Simulation summary

Compound  Case  Theory  Remark  In 1s BE shift (initial state only) vs. mean In BE of the defect-free film [eV]  Initial-state ΔBE(In 1s) vs. the same atom without the defect [eV]
a-In-Ga-O (cation ratio In:Ga = 3:1)  In atom (bonded to 6 O; 3.27 Å from the defect) at an O vacancy holding two H (charge +2; as one H on metal and a hydroxyl; the missing O was bonded to 2 In and 2 Ga; nearest metals Ga at 1.8 Å, In at 2.4 Å, Ga at 2.4 Å, In at 2.4 Å and Ga at 3.4 Å)  r²SCAN  not checked against measurements; a learned potential made the glass; without the cell's charged background, about 0.2 eV higher per unit of positive charge; with the core hole its sign may differ  0.08  0.15
a-In–Ga–Zn–O with cation ratio In:Ga:Zn = 2:3:1  In atom (bonded to 6 O; to 5 O without the defect; 3.83 Å from the defect) at an O vacancy (charge +2; the missing O was bonded to 1 In and 2 Ga; nearest metals In at 2.0 Å, Ga at 2.3 Å, Ga at 2.5 Å, Ga at 3.5 Å and Ga at 3.7 Å)  r²SCAN  not checked against measurements; a learned potential made the glass; includes a lasting rearrangement of the glass; without the cell's charged background, about 0.2 eV higher per unit of positive charge; with the core hole its sign may differ  -0.02  -0.01
a-In–Ga–Zn–O with cation ratio In:Ga:Zn = 4:1:1  In atom (bonded to 5 O; 3.15 Å from the defect) at interstitial H (charge -1; as H on metal; nearest metals Ga at 1.6 Å, In at 2.8 Å, In at 3.1 Å, In at 3.3 Å and Ga at 3.3 Å)  r²SCAN  not checked against measurements; a learned potential made the glass; usually not the lowest form at this charge; without the cell's charged background, about 0.2 eV higher per unit of positive charge; with the core hole its sign may differ  -0.19  -0.09
amorphous In-Zn oxide (In:Zn = 2:1)  In atom (bonded to 5 O and 1 H; to 6 O without the defect; 2.40 Å from the defect) at an O vacancy holding two H (charge 0; as two H on metals; the missing O was bonded to 4 In; nearest metals In at 1.7 Å, In at 2.4 Å, In at 2.4 Å, In at 2.8 Å and Zn at 3.7 Å)  r²SCAN  not checked against measurements; a learned potential made the glass; includes a lasting rearrangement of the glass; with the core hole its sign may differ  0.27  0.43